DFT results

Formula  Symmetry  Method  Elastic Debye temperature [K]
ZnPtCoZr  F-43m  GGA-PBEsol  268.8
Zn2AgBa  R3m  GGA-PBEsol  178.8
BeZn3S3Te  P3m1  GGA-PBEsol  327.9
CsRbLi2S2  P4mm  GGA-PBEsol  238.9
TaLaN2O  Pmc21  GGA-PBEsol  463.9
K2SrPb2Se4  C2/m  GGA-PBEsol  134.8
Al2CuAsTe2  I-4m2  LDA+U  278.2
Al4Cu2Ir  Cmmm  r²SCAN  502.2